Computed values

Q: What does DFT-PBEsol give for SrTa2O6 (C2/m) (+3.6% shear strain between [100] and [010]) (remark: without LO-TO splitting)?
A: The top zone-centre optical mode is 843 cm⁻¹.

Q: What does DFT (r2SCAN) give for orthorhombic Co₄CuAgAl₂ intermetallic (Cmmm, orthorhombic) (+1.5% equibiaxial strain in (001)) (remark: without LO-TO splitting)?
A: The top zone-centre optical mode is 325 cm⁻¹.

Q: What does DFT-PBEsol give for trigonal B₃GaP₄ (P3m1, trigonal) (remark: without LO-TO splitting)?
A: The top zone-centre optical mode is 749 cm⁻¹.

Q: What does r2SCAN+rVV10 give for hexagonal TiVS₂Te₂ (P6̄m2, hexagonal) (remark: without LO-TO splitting)?
A: The top zone-centre optical mode is 366 cm⁻¹.